DFT results

Crystal & Space group & System & Theory & Si's donor level below the conduction-band bottom, by HSE06 [eV] & Defect's acceptor level by HSE06, above the valence-band top [eV] & Defect's deepest level by HSE06, from the nearer band edge [eV] \\
\hline
AgMg2InTe4 & I-42m & Si on In's site & the study of a defect in HSE06 (with r2SCAN+rVV10's lattice and size correction) & 0.43 & 1.94 & 0.43 \\